Simulation summary

Formula, Space group, Method, Result
NaBiMnF₆, P-31c, r2SCAN+U shifted to the HSE06 gap, "optical absorption edge at 1 μm⁻¹ (direct transitions only) 5.16 eV; calculated absorption edge offset above E_g 0.38 eV; optical absorption edge at 10 μm⁻¹ (direct transitions only) 5.43 eV; 589 nm absorption coefficient due to k-conserving transitions 0.00 per μm; ideal solar cell efficiency η (thickness L = 0.5 μm, direct absorption) 0.0 %"
Sc₆Cu₂In, Immm, DFT-r2SCAN, spontaneous magnetization 0.048 T; spin polarization at the Fermi level 24 %
SmYbSe₃, Cmcm, r2SCAN+rVV10, total magnetization excluding the 4f moments of samarium 0.00 μB per formula unit
La₂Pd₈P, Amm2, DFT-r2SCAN, "plasma frequency ω_p 2.95 eV; v_F,rms 4.02 ×10⁵ m/s; figure of merit ρ_0λ 24.3 ×10⁻¹⁶ Ω m²; lowest Drude plasma frequency 2.14 eV; ω_p,max 3.89 eV; ρλ product along the best axis 14.2 ×10⁻¹⁶ Ω m²"
Y4GeSb2Te, P2/m, r2SCAN+rVV10, density of states at the Fermi level with spin-orbit coupling 0.14 per eV per atom
RbPaV2O7, P4/mmm, DFT-r2SCAN, distance between the nearest vanadium and oxygen atoms 1.64 angstrom; distance between the nearest protactinium and oxygen atoms 2.44 angstrom; distance between the nearest rubidium and oxygen atoms 3.04 angstrom
RbEr₂Cu₃S₅, Cmcm, DFT-r2SCAN, average Bader volume per Rb atom 25.0 Å3; average Bader volume per Er atom 14.2 Å3; average Bader volume per Cu atom 13.8 Å3; average Bader volume per S atom 25.3 Å3
Zr4AgIn3, I4/mmm, DFT-r2SCAN, "plasma frequency ω_p 3.89 eV; v_F,rms 3.82 ×10⁵ m/s; figure of merit ρ_0λ 13.5 ×10⁻¹⁶ Ω m²; lowest Drude plasma frequency 2.78 eV; ω_p,max 4.33 eV; ρλ product along the best axis 10.7 ×10⁻¹⁶ Ω m²"
InBi3, C222, r2SCAN+rVV10, ε_2 at 0.5 eV excluding the intraband (Drude) term 159; ε_2 at 0.75 eV excluding the intraband (Drude) term 102; ε_2 at 1 eV excluding the intraband (Drude) term 58; ε_2 at 1.25 eV excluding the intraband (Drude) term 35; ε_2 at 1.5 eV excluding the intraband (Drude) term 30; ε_2 at 2 eV excluding the intraband (Drude) term 15
Hf₂CrIn, P4/mmm, DFT-r2SCAN, real part of the dielectric function at 633 nm 15; ε_2 at 633 nm 24
La₂Cr₂Si₂N, C2/m, DFT-r2SCAN, Neel temperature 1030 K; magnetic ordering temperature in the mean-field approximation 1520 K; Weiss temperature -1020 K; magnon bandwidth 332 meV; maximum magnon propagation speed 96 km/s
CeCr₃(BO₃)₄, R32, r2SCAN+U, convex hull distance ΔE_hull 4 meV per atom; density 4.43 g/cm³